low-density amorphous InGaZnO4 (5.53 g/cm³), O atom (bonded to 1 In, 2 Ga and 1 Zn; 2.48 Å from the defect) at interstitial H (charge +1; as a hydroxyl; nearest metals Zn at 2.4 Å, Ga at 2.7 Å, Zn at 2.8 Å, Ga at 2.8 Å and Zn at 2.9 Å) | HSE06 on r2SCAN geometries (remark: such values missed their lab check; a learned potential made the glass) | nuclear quadrupole coupling constant C_Q of ¹⁷O -2.39 MHz